Calculated properties

orthorhombic strontium calcium vanadium oxide (SrCa₂V₂O₇) (space group No. 63)
functional: r2SCAN
net magnetic moment μ: 0.0 μ_B/atom